{"compound": "Fe2Sb2SeS", "space_group": "P-1", "method": "PBEsol", "electron band mass [mₑ]": 0.96}
{"compound": "Sr3PdAl3Ge2", "space_group": "P-62m", "method": "PBEsol", "elastic constant C33 [GPa]": 124.2, "elastic constant C44 [GPa]": 56.49, "highest Gamma-point phonon wavenumber of the calculated cell [1/cm]": 289.5, "Poisson's ratio from the Hill-averaged bulk and shear moduli": 0.239, "isotropic aggregate V_P [km s⁻¹]": 4.725, "aggregate shear-wave velocity V_S [km s⁻¹]": 2.767}
{"compound": "ScBi2InO6", "space_group": "R3", "method": "LDA", "remark": "doubtful: it includes the strain energy of another functional's geometry", "ΔH_f [eV atom⁻¹]": -2.04}
{"compound": "Bi2In2Sb2Te9", "space_group": "C2/m", "system": "ultrathin sheet, 1-layer", "method": "SOGGA", "remark": "doubtful: it includes the strain energy of another functional's geometry", "ΔH_f [eV atom⁻¹]": -0.14}
{"compound": "FeCoPtNi", "space_group": "R3m", "system": "(11-20) surface, film thickness 6.5 Å", "method": "PBEsol", "surface energy γ [J/m^2]": 2.33}
{"compound": "TiHfTaSe6", "space_group": "P3m1", "system": "neutral H interstitial, 36-site supercell, all Δμ = 0 relative to the elemental phases", "method": "rev-vdW-DF2", "remark": "doubtful: it includes the strain energy of another functional's geometry", "formation energy E_f [eV]": 0.81}
{"compound": "LiCrSe2", "space_group": "R-3m", "system": "(11-20) surface, film thickness 7.3 Å", "method": "HISS", "net magnetic moment μ [μ_B/atom]": 0.75}
{"compound": "Ag9Cu3Sn4", "space_group": "Pm", "system": "Ge-on-Sn substitution (site 4 of 4), site fraction 1/8", "method": "SCAN+rVV10", "mean density of states in a window of roughly ±0.4 eV centred on E_F [states/eV per atom]": 0.280}
{"compound": "Hf4Ti2PdSb", "space_group": "Pm", "method": "HSE06", "mean density of states in a window of roughly ±0.4 eV centred on E_F [states/eV per atom]": 0.705, "arithmetic mean of the Voigt and Reuss shear moduli [GPa]": 59.50, "Young's modulus (Voigt–Reuss–Hill average) [GPa]": 154.2, "highest Gamma-point phonon wavenumber of the calculated cell [1/cm]": 310.8, "Poisson's ratio from the Hill-averaged bulk and shear moduli": 0.295, "isotropic aggregate V_P [km s⁻¹]": 4.305}
{"compound": "AgNi5Te8", "space_group": "I-4m2", "system": "neutral Ni vacancy (4-fold site), 28-site supercell, all Δμ = 0 relative to the elemental phases", "method": "PBEsol", "formation energy E_f [eV]": 0.29}
{"compound": "TlCO2H", "space_group": "Pnna", "system": "(001) surface, film thickness 11.7 Å", "method": "HSE06", "conduction band minimum below the vacuum level [eV]": 2.80}
{"compound": "Zr2MnCu", "space_group": "P4/mmm", "system": "(110) surface, film thickness 4.5 Å", "method": "r²SCAN", "computed E_gap [eV]": 0.00}
{"compound": "Cr3Rh7", "space_group": "C2/m", "method": "PBEsol", "remark": "not the ground state", "net magnetic moment μ [μ_B/atom]": 0.37}
{"compound": "YNiZnSi2", "space_group": "I-4m2", "system": "(100) surface, film thickness 3.9 Å", "method": "LDA", "remark": "doubtful: it includes the strain energy of another functional's geometry", "surface energy γ [J/m^2]": 1.93}
{"compound": "TlMnCl3", "space_group": "Pnma", "system": "(010) surface, film thickness 3.8 Å", "method": "HSE06", "net magnetic moment μ [μ_B/atom]": 1.00}
{"compound": "double perovskite Sr2AlTaO6", "space_group": "Fm-3m", "system": "vanadium-on-Ta substitution, site fraction 1/4", "method": "AM05", "computed ε(lowest unoccupied) − ε(highest occupied) [eV]": 1.776}
{"compound": "Cs2NH5", "space_group": "Cm", "system": "(010) surface, 6.6 Å film", "method": "sX-LDA", "VBM depth below vacuum [eV]": 3.85}
{"compound": "V2ZnN", "space_group": "R-3m", "method": "LDA (VWN)", "mean density of states in a window of roughly ±0.4 eV centred on E_F [states/eV per atom]": 0.707}
{"compound": "CrPd4", "space_group": "I4/m", "system": "(110) surface, film thickness 4.3 Å", "method": "HISS", "remark": "not the ground state; doubtful: it includes the strain energy of another functional's geometry", "surface energy γ [J/m^2]": 1.52}
{"compound": "Bi2O2Se", "space_group": "I4/mmm", "system": "Cd-on-Bi substitution, site fraction 1/10", "method": "LMBJ", "maximum local spin moment [Bohr magnetons]": 0.177}
{"compound": "CrGeO4", "space_group": "I41md", "system": "(110) surface, film thickness 4.4 Å", "method": "HSEsol", "remark": "doubtful: this k-mesh is coarse for a metal", "conduction band minimum below the vacuum level [eV]": 6.16}
{"compound": "Fe3Ir", "space_group": "R-3m", "system": "(0001) surface, film thickness 5.1 Å", "method": "r²SCAN", "mean density of states in a window of roughly ±0.2 eV centred on E_F [states/eV per atom]": 0.805, "spin polarization near the Fermi level [%]": -49.71, "maximum local spin moment [Bohr magnetons]": 3.058}
{"compound": "CaZnO2", "space_group": "Pnma", "method": "r²SCAN", "ΔH_f [eV atom⁻¹]": -2.42}
{"compound": "RuIr4", "space_group": "I4/m", "method": "HSE06", "computed E_gap [eV]": 0.00}